Computed values

At the HSE06 level, Mn on Mg's site in MgO [Fm-3m] (neutral, 5 unpaired electrons) shows a Mn-O bond length (6 nearest O atoms) of 2.15 Å and a Mn–O bond-stretching stiffness for each of the 6 O atoms closest to Mn of 2.6 eV/Å².